Computed values

When amorphous B₆₈C₃₂ (ρ = 1.972 g/cm³) is calculated with r²SCAN+rVV10 (remark: a learned potential made the glass; this method failed its lab check; its conductivities tend to be low), the Allen–Feldman κ at 600 K is 1.92 W/(m·K).

When amorphous Zr₀.₅₃Al₀.₃₆Ta₀.₁₁O₁.₈₇₅ is calculated with r²SCAN+rVV10 (remark: a learned potential made the glass; this method failed its lab check; its conductivities tend to be low), the Allen–Feldman κ at 100 K is 0.449 W/(m·K), the Allen–Feldman κ at 150 K is 0.654 W/(m·K), the Allen–Feldman κ at 200 K is 0.807 W/(m·K), the Allen–Feldman κ at 250 K is 0.919 W/(m·K), the Allen–Feldman κ at 400 K is 1.10 W/(m·K) and the Allen–Feldman κ at 500 K is 1.16 W/(m·K).

When amorphous Sn₀.₅₇In₀.₃₅Zn₀.₀₈O₁.₇₄₅ is calculated with r²SCAN+rVV10 (remark: a learned potential made the glass; this method failed its lab check; its conductivities tend to be low), the Allen–Feldman κ at 600 K is 0.921 W/(m·K).

We ran r²SCAN+rVV10 on amorphous Si₀.₆₂Al₀.₃₈OxNy (N/(N+O) = 0.15) (remark: a learned potential made the glass; the cells have voids; this method failed its lab check; its conductivities tend to be low) and found that its Allen–Feldman κ at 100 K is 0.473 W/(m·K), its Allen–Feldman κ at 150 K is 0.702 W/(m·K), its Allen–Feldman κ at 200 K is 0.867 W/(m·K), its Allen–Feldman κ at 250 K is 0.988 W/(m·K), its Allen–Feldman κ at 400 K is 1.20 W/(m·K) and its Allen–Feldman κ at 500 K is 1.27 W/(m·K).